| Formula | Symmetry | Method | Remark | Calculated Eg [eV] |
|---|---|---|---|---|
| cubic perovskite RbPdF₃ | - | r²SCAN | - | 1.86 |
| Pb2 Te3 | C2/c | r2SCAN+rVV10 | - | 0.59 |
| ZnIn2SnO6 | R3 | r²SCAN | - | 1.89 |
| Ba1 Ni1 O5 Pr2 | Immm | r2SCAN+U | 4f levels left out | 2.57 |